{"compound": "FrRbAg2Se2", "space_group": "C2/m", "method": "DFT-r2SCAN", "max. Γ phonon freq. (computed cell) [cm⁻¹]": 167.4}
{"compound": "Co4AlInGaGe", "space_group": "Pmm2", "method": "DFT-HSE06", "remark": "doubtful", "max. Γ phonon freq. (computed cell) [cm⁻¹]": 298.1}
{"compound": "MgCd2HgO4", "space_group": "Cmmm", "method": "SevenNet-l3i5 (machine-learned potential)", "max. Γ phonon freq. (computed cell) [cm⁻¹]": 431.8}
{"compound": "TaMnIrTl", "space_group": "F-43m", "method": "SevenNet-0 (machine-learned potential)", "max. Γ phonon freq. (computed cell) [cm⁻¹]": 177.0}
{"compound": "CaZnO2", "space_group": "Pnma", "method": "DFT-r2SCAN", "max. Γ phonon freq. (computed cell) [cm⁻¹]": 630.4}
{"compound": "Cs2CoCl6", "space_group": "Fm-3m", "method": "DFT-HSE06", "remark": "doubtful: the cells may be in different spin or electronic states, so their differences needn't come from the stated change", "max. Γ phonon freq. (computed cell) [cm⁻¹]": 340.0}
{"compound": "ZnSF", "space_group": "C2", "method": "DFT-PBEsol", "max. Γ phonon freq. (computed cell) [cm⁻¹]": 506.7}
{"compound": "Li2ScTlS2Se2", "space_group": "P1", "method": "DFT-r2SCAN", "max. Γ phonon freq. (computed cell) [cm⁻¹]": 354.2, "energy of mixing ΔE_mix (reference states: LiTlSSe and LiScSSe, both in space group Cc) [meV atom⁻¹]": 7.567}
{"compound": "Cs2CoRhS4", "space_group": "Imm2", "method": "DFT-r2SCAN", "max. Γ phonon freq. (computed cell) [cm⁻¹]": 374.7, "largest single-site spin moment (m_max) [μ_B]": 2.113}
{"compound": "Ca2Sn4Se5S", "space_group": "Cmmm", "method": "DFT-r2SCAN", "max. Γ phonon freq. (computed cell) [cm⁻¹]": 199.3, "energy of mixing ΔE_mix (reference states: CaSn2S3 and CaSn2Se3, both in space group I4/mmm) [meV atom⁻¹]": 0.103}
{"compound": "KCuCdS2", "space_group": "Cmme", "method": "DFT-PBEsol", "max. Γ phonon freq. (computed cell) [cm⁻¹]": 408.1}
{"compound": "chalcopyrite Ga0.5Al0.5P", "method": "DFT-PBEsol", "max. Γ phonon freq. (computed cell) [cm⁻¹]": 439.2}
{"compound": "AgBTe2", "space_group": "I-42d", "method": "DFT-HSE06", "max. Γ phonon freq. (computed cell) [cm⁻¹]": 539.7}
{"compound": "GaSiTe", "space_group": "C2/m", "method": "r2SCAN+rVV10", "max. Γ phonon freq. (computed cell) [cm⁻¹]": 463.8}
{"compound": "TiAs2O6F2", "space_group": "P-3m1", "method": "SevenNet-l3i5+D3(BJ) (machine-learned potential)", "max. Γ phonon freq. (computed cell) [cm⁻¹]": 988.5}
{"compound": "BiSbTi4O11", "space_group": "Cm", "method": "MACE-MPA-0 (machine-learned potential)", "max. Γ phonon freq. (computed cell) [cm⁻¹]": 872.7}